Formula	Symmetry	Theory	Result
MnFeAlSi (manganese iron aluminum silicide)	Pmmm	r²SCAN	Mn-site V$_{zz}$ -3.66 ×10²¹ V/m²; electric field gradient asymmetry η at the manganese nucleus 0.95; absolute value of eQV_zz/h at the manganese nucleus 29.2 MHz; highest pure quadrupole resonance frequency of manganese 7.78 MHz; Fe-site V$_{zz}$ -1.94 ×10²¹ V/m²; electric field gradient asymmetry η at the iron nucleus 0.54
Zr$_{2}$Cr$_{3}$Ru intermetallic	Cmcm	r²SCAN	E$_{f}$ -0.10 eV per atom
Cr$_{3}$Nb(PO$_{4}$)$_{6}$	R3	r²SCAN+U	d ln μ/d ln V of the magnetic moment μ 1.12; bulk modulus of elasticity 57.1 GPa
TiNiGe (titanium nickel germanide)	Pnma	r²SCAN	intraband plasma frequency 0.96 eV; rms band velocity at the Fermi level 2.22 ×10⁵ m/s; ρ$_{0}$ × λ 123 ×10⁻¹⁶ Ω m²; minimum unscreened plasma frequency 0.72 eV; largest intraband plasma frequency 1.18 eV; resistivity–mean free path product along the best axis 83.4 ×10⁻¹⁶ Ω m²